Simulation summary

Calculations on bixbyite indium oxide (space group Ia-3, #206) (-1.2% biaxial strain in the (001) plane) with DFT (PBEsol) yield a calculated band gap of 1.1 eV. Measurements on unstrained In2O3 (bixbyite, Ia-3) find an optical gap of 3.71 eV.
Calculations on Zn2CuNb (space group Cmmm, #65) with HSE06 hybrid DFT yield a calculated band gap of 0.0 eV.
With HSE06+D3, we obtain for In2Ga2S3Se (space group P3m1) (at 1.5 GPa) a calculated band gap of 1.9 eV.
Calculations on ordered Ga0.5Al0.5BN2 (space group R3m, #160) (-0.5% biaxial strain in the (0001) plane) with rev-vdW-DF2 yield a calculated band gap of 2.8 eV.